DFT results

| Crystal | Symmetry | System | Theory | Lattice constant a [Å] | Lattice constant c [Å] | Mean distance from the doped site to its 4 nearest neighbours [Å] | Change in volume per atom [%] |
|---|---|---|---|---|---|---|---|
| VCuAg2Te4 | P-42m, tetragonal | substitutional Cd impurity at the Cu site (Cd_Cu), 1/4 substitution | DFT-r2SCAN | 6.359 | 6.194 | 2.769 | 3.434 |